Calculated properties

Sc5ZrN4 (space group P-3m1, no. 164); r2SCAN; magnetic moment 0.0 μB/atom